Within B3LYP-D4/C-PCM with 12 explicit outer waters, aqueous [Sb(C2H4NO2)(OH)3]⁻ (seesaw, singlet, ligand bound by 1 amine N; ligand, in any protonation state: glycinate) is found to have a mean coordination bond length ⟨Sb–N(amine)⟩ of 2.515 Å, an average Sb–O(hydroxide) bond length of 2.061 Å, a number of hydrogen bonds donated to outer-sphere water molecules of 3 and a number of H-bonds accepted from outer-shell waters of 7.

gaseous Hf(MeCp)(NMe2)2⁻ (singlet, anion of: bis(dimethylamido)(methylcyclopentadienyl)hafnium) was studied in PBE0-D3(BJ)//ωB97X-D3(BJ) (remark: more diffuse functions might bind the anion more), where its singlet–triplet electronic energy gap (E_T − E_S) equals 0.27 eV.

Within scalar-relativistic r2SCAN, a single gas-phase pair of neutral B and Zn atoms (pair potential normalized to the Coulomb repulsion of the bare nuclei, lowest electronic state obtained) (remark: not checked against measurements) is found to have a φ(r = 0.35 Å) of 0.138, a φ(r = 0.4 Å) of 0.114, a φ(r = 0.45 Å) of 0.0940, a φ(r = 0.5 Å) of 0.0768, a φ(r = 0.6 Å) of 0.0500 and a φ(r = 0.7 Å) of 0.0331.

Within rev-vdW-DF2, the fragmentation of adsorbed CH3C(CH)NCCH2 into CH3CCH and CH2CN adspecies on Si-terminated CoSi2(111) (remark: not checked against measurements) is found to have a ΔE_rxn (species adsorbed separately) of 0.23 eV.

A Zn atom (bonded to 5 O; to 4 O without the defect; 3.27 Å from the defect) at interstitial H (charge -1; as H on metal; nearest metals Zn at 1.6 Å, In at 1.9 Å, In at 3.0 Å, Zn at 3.3 Å and Zn at 3.3 Å) in amorphous mixed oxide of indium, gallium and zinc in the atomic proportions 2:2:1 was studied in DFT (r2SCAN) (remark: such values missed their lab check; a learned potential made the glass; usually not the lowest form at this charge; includes a lasting rearrangement of the glass), where its ⁶⁷Zn quadrupolar coupling constant C_Q equals -27.0 MHz and its quadrupolar asymmetry equals 0.19.

wurtzite AlN with In on 8.33% of the cation sites, with the dopants confined to every second basal plane (stress-free, Al44In4N48 cell) was studied in hybrid DFT (HSE06), where its static dielectric tensor component ε_11 = ε_22 at constant strain (3 ∥ c) equals 8.02 and its ε_zz (static, z ∥ c) at constant strain equals 9.39.

Within scalar-relativistic r2SCAN, an isolated pair of neutral Cu and Lu atoms (lowest electronic state found, classical scattering by the repulsive part of the potential, Cu striking Lu at rest, by laboratory energy) (remark: not checked against measurements) is found to have a nuclear stopping cross-section S_n(E) at E = 136 eV of 217 eV Å², a nuclear stopping cross-section S_n(E) at E = 409 eV of 424 eV Å², a nuclear stopping cross-section S_n(E) at E = 1363 eV of 827 eV Å² and a nuclear stopping cross-section S_n(E) at E = 4090 eV of 1400 eV Å².

Within hybrid DFT (HSE06), a nickel-for-silicon substitution (Ni_Si) in 4H-CSi [P63mc, hexagonal] (4H polytype, charge -1, spin 3/2, on the hexagonal site of Si, about C3v symmetry, nucleus: C with 3 Si at 1.84 to 1.85 Å and 1 Ni at 1.99 Å, 1.99 Å from the atom with the most spin) is found to have a smallest-magnitude principal value of the ¹³C hyperfine tensor of 12.5 MHz, an intermediate-magnitude principal value of the ¹³C hyperfine tensor of 12.5 MHz, a ¹³C hyperfine principal value A_zz (largest in magnitude) of 28.2 MHz and a core contribution to A_iso(¹³C) of -5.92 MHz.